Computed values

- Ti2Si2AsSe in P4mm: DFT (r2SCAN) volume-normalised absorption cross-section of a small spherical particle in water over 400–700 nm 8.9 μm²/μm³, volume-normalised absorption cross-section of a small spherical particle in water over 700–1350 nm 4.6 μm²/μm³
- Sr2Pd4InSb3 (strontium palladium indium antimonide) in P-4m2: DFT (r2SCAN) volume-normalised absorption cross-section of a small spherical particle in water over 400–700 nm 32 μm²/μm³, volume-normalised absorption cross-section of a small spherical particle in water over 700–1350 nm 6.8 μm²/μm³
- CaNiSi2 (calcium nickel silicide) in R-3m: DFT (r2SCAN) volume-normalised absorption cross-section of a small spherical particle in water over 400–700 nm 18 μm²/μm³, volume-normalised absorption cross-section of a small spherical particle in water over 700–1350 nm 11 μm²/μm³
- V2RuSi (vanadium ruthenium silicide) in Ama2: DFT (r2SCAN) volume-normalised absorption cross-section of a small spherical particle in water over 400–700 nm 9.5 μm²/μm³, volume-normalised absorption cross-section of a small spherical particle in water over 700–1350 nm 3.4 μm²/μm³
- MgBi2 intermetallic in Cmcm: r2SCAN+rVV10 volume-normalised absorption cross-section of a small spherical particle in water over 400–700 nm 14 μm²/μm³, volume-normalised absorption cross-section of a small spherical particle in water over 700–1350 nm 2.4 μm²/μm³
- BaMg4Zn2 intermetallic in Cmmm: DFT (r2SCAN) volume-normalised absorption cross-section of a small spherical particle in water over 400–700 nm 18 μm²/μm³, volume-normalised absorption cross-section of a small spherical particle in water over 700–1350 nm 3.5 μm²/μm³
- Ba3Ge2N2 in P21/m: r2SCAN+rVV10 volume-normalised absorption cross-section of a small spherical particle in water over 400–700 nm 12 μm²/μm³, volume-normalised absorption cross-section of a small spherical particle in water over 700–1350 nm 4.0 μm²/μm³
- PdCu3Au3 intermetallic in R-3: DFT (r2SCAN) volume-normalised absorption cross-section of a small spherical particle in water over 400–700 nm 24 μm²/μm³, volume-normalised absorption cross-section of a small spherical particle in water over 700–1350 nm 4.7 μm²/μm³